Crystal	Symmetry	System	Method	Remark	Energy relative to the ordered P3m1 structure [meV atom⁻¹]
MoSSe	P-6m2	P-6m2 order with 5% unlike pairs	PW91	doubtful: it includes the strain energy of another functional's geometry	0.036
Pt3Se4Te2	P-3m1	P-3m1 order with 33% unlike pairs	PBE+D3(BJ)	-	5.399
ordered WS0.5Se1.5	P-6m2, #187	P-6m2 order with 20% unlike pairs	DFT-LDA	doubtful: it includes the strain energy of another functional's geometry	0.913
ordered TiS0.5Se1.5	P-3m1, #164	P-3m1 order with 25% unlike pairs	PET-OMAD-S (machine-learned potential)	doubtful: it includes the strain energy of another functional's geometry	-0.118
ordered MoS1.5Se0.5	P-6m2, #187	-	GFN1-xTB (tight binding)	doubtful: it relaxed to a cell whose proportions differ from the given one's by over 8%	-7.768
ordered Mg0.5Zn0.5O	Cm, #8	-	MACE-MPA-0 (machine-learned potential)	-	-0.478
W2S3Se	P-6m2	P-6m2 order with 15% unlike pairs	rev-vdW-DF2	-	1.761
ordered MoS0.5Se1.5	P-3m1, #164	P-3m1 order with 5% unlike pairs	rev-vdW-DF2	doubtful: it includes the strain energy of another functional's geometry	1.484
Hf2SSe3	P-3m1	P-3m1 order with 12% unlike pairs	PBE+D3(BJ)	-	-0.182
ordered VS1.5Se0.5	P-3m1, #164	-	DFT-LDA	doubtful: it includes the strain energy of another functional's geometry	0.975
Sn3S2Se4	P-3m1, #164	P-3m1 order with 33% unlike pairs	PBE+rVV10L	doubtful: it includes the strain energy of another functional's geometry	0.309
ordered HfS0.4Se1.6	P-3m1, #164	P-3m1 order with 10% unlike pairs	DFT (PBE)	doubtful: it includes the strain energy of another functional's geometry	-0.059
ordered SnS0.5Se1.5	P-3m1, #164	P-3m1 order with 25% unlike pairs	PBE+D3(BJ)	-	0.147
YScInN3	P-3m1, #164	P-3m1 order with 33% unlike pairs	DFT (PBE)	doubtful: it includes the strain energy of another functional's geometry	0.579
HfMoN2	P-3m1, #164	P-3m1 order with 8% unlike pairs	DFT (PBEsol)	doubtful	12.07
ordered InSe0.25S0.75	P-3m1, #164	P-3m1 order with 17% unlike pairs	revPBE+D3(BJ)	doubtful: it includes the strain energy of another functional's geometry	-0.009
ordered ZnSe0.5Te0.5	Pmc21, #26	-	optB88-vdW	doubtful: it includes the strain energy of another functional's geometry	-12.17
ordered AlSe0.25S0.75	P-3m1, #164	P-3m1 order with 17% unlike pairs	r2SCAN meta-GGA	doubtful: it includes the strain energy of another functional's geometry	0.005
In4Se3S	P-3m1	P-3m1 order with 17% unlike pairs	PBEsol+D3(BJ)	doubtful: it includes the strain energy of another functional's geometry	-0.011
ordered Sc0.5In0.5N	R-3m, #166	-	PBE0	doubtful: it includes the strain energy of another functional's geometry	7.888
WSSe	P-6m2, #187	P-6m2 order with 5% unlike pairs	HSE06 hybrid DFT	doubtful: it includes the strain energy of another functional's geometry	0.465
ordered In0.5Al0.5N	Cm, #8	Cm order with 58% unlike pairs	PBE+D3	doubtful: it includes the strain energy of another functional's geometry	-45.19
HfTaNbC3	P-3m1, #164	P-3m1 order with 33% unlike pairs	optB88-vdW	doubtful: it includes the strain energy of another functional's geometry	3.927
HfTiTaN3	P-3m1, #164	P-3m1 order with 0% unlike pairs	MACE-MPA-0 (machine-learned potential)	-	6.050
TiNbVN3	P-6m2, #187	P-6m2 order with 14% unlike pairs	MS2	doubtful: it includes the strain energy of another functional's geometry	1.325
ordered Al0.5Ga0.5As	Cc, #9	-	DFT (PBEsol)	-	0.417
ordered In0.5Ga0.5P	Pmc21, #26	Pm order with 67% unlike pairs	GFN1-xTB (tight binding)	-	-17.08
Ge2InSbTe5	P-3m1	P-3m1 order with 33% unlike pairs	SevenNet-0 (machine-learned potential)	doubtful: it includes the strain energy of another functional's geometry	-0.282
CsRbSnF6	P-3m1, #164	P-3m1 order with 0% unlike pairs	SevenNet-l3i5+D3(BJ) (machine-learned potential)	-	-2.284
ZrMoN2	P-3m1, #164	P-3m1 order with 25% unlike pairs	PET-OMAD-S (machine-learned potential)	-	-2.332
TiW3Al2C2	P-3m1, #164	P-3m1 order with 17% unlike pairs	AM05	doubtful: it includes the strain energy of another functional's geometry	0.639
Zr2CN	P-3m1, #164	-	LAK	doubtful: it includes the strain energy of another functional's geometry	22.12